First-principles data

Crystal & Symmetry & Case & Method & Result \\
\hline
monoclinic NbZrTi$_2$Si$_4$ & Pm & - & PBE & D(E) averaged from about 0.2 eV below to about 0.2 eV above E$_F$ 0.468 states/eV per atom \\
hexagonal ordered Si$_{0.5}$Ge$_{0.5}$ & P6$_3$/mmc & - & GFN1-xTB (tight binding) & D(E) averaged from about 0.2 eV below to about 0.2 eV above E$_F$ 0.458 states/eV per atom; average Fermi velocity 6.479 10⁵ m/s; Hill-averaged shear modulus G$_H$ 36.63 GPa; Young's modulus (Voigt–Reuss–Hill average) 98.39 GPa; energy relative to zinc blende 368.1 meV per atom \\
orthorhombic NiPdCoFe & Pmmm & -3% biaxial strain in the (100) plane & PBE & D(E) averaged from about 0.2 eV below to about 0.2 eV above E$_F$ 0.732 states/eV per atom; spin polarization near E$_F$ -59.12 %; maximum spin magnetic moment on a single atom 2.833 μB \\
Mo2IrCo & P3m1 & +1% biaxial strain in the (0001) plane & r2SCAN+rVV10 & D(E) averaged from about 0.2 eV below to about 0.2 eV above E$_F$ 0.826 states/eV per atom; average Fermi velocity 3.896 10⁵ m/s; spin polarization near E$_F$ -15.76 %; maximum spin magnetic moment on a single atom 1.552 μB \\
monoclinic ordered Ta$_{0.5}$Nb$_{0.5}$WC$_2$ & P2/m & - & r²SCAN & D(E) averaged from about 0.2 eV below to about 0.2 eV above E$_F$ 0.390 states/eV per atom \\
hexagonal zinc telluride & P6$_3$/mmc & on the lattice of MnTe & PBE & D(E) averaged from about 0.2 eV below to about 0.2 eV above E$_F$ 0.298 states/eV per atom; average Fermi velocity 4.555 10⁵ m/s \\
L12 NiFe$_3$ & - & - & PW91 & D(E) averaged from about 0.2 eV below to about 0.2 eV above E$_F$ 1.369 states/eV per atom; average Fermi velocity 2.640 10⁵ m/s; spin polarization near E$_F$ 17.53 %; maximum spin magnetic moment on a single atom 1.825 μB \\
orthorhombic Pb$_3$Si$_5$ & Pmm2 & +1% biaxial strain in the (001) plane & PBEsol & D(E) averaged from about 0.2 eV below to about 0.2 eV above E$_F$ 0.261 states/eV per atom; energy relative to the unstrained structure 0.954 meV per atom; mean in-plane stress σ$_∥$ (positive = tensile) 0.606 GPa \\
tetragonal ThSbTe & P4/nmm & - & r²SCAN & D(E) averaged from about 0.2 eV below to about 0.2 eV above E$_F$ 0.439 states/eV per atom \\
rhombohedral ReNbS$_2$Se$_2$ & R3m & at 2 GPa & PBE & D(E) averaged from about 0.2 eV below to about 0.2 eV above E$_F$ 0.525 states/eV per atom \\
K2ZrWO6 & P4/mmm & at 3 GPa & PBE & D(E) averaged from about 0.2 eV below to about 0.2 eV above E$_F$ 0.096 states/eV per atom \\
MoNbSe$_4$ & - & atomically thin sheet, +2.25% biaxial strain in its plane & GFN1-xTB (tight binding) & D(E) averaged from about 0.2 eV below to about 0.2 eV above E$_F$ 0.790 states/eV per atom; energy relative to the unstrained structure 7.974 meV per atom; mean in-plane 2D stress (positive = tensile) 1.610 N/m \\
tetragonal TiKO$_3$ & P4mm & - & PBEsol & D(E) averaged from about 0.2 eV below to about 0.2 eV above E$_F$ 0.519 states/eV per atom \\
hexagonal ZnZrP & P-62m & - & PW91 & D(E) averaged from about 0.2 eV below to about 0.2 eV above E$_F$ 0.573 states/eV per atom \\
Nb3RuCN2 & I4mm & at 4 GPa & LAK & D(E) averaged from about 0.2 eV below to about 0.2 eV above E$_F$ 0.510 states/eV per atom \\
rhombohedral PdCo$_5$ & R32 & -3% uniaxial strain along [1-100] & SCAN & D(E) averaged from about 0.2 eV below to about 0.2 eV above E$_F$ 0.708 states/eV per atom; spin polarization near E$_F$ -66.04 %; maximum spin magnetic moment on a single atom 1.895 μB \\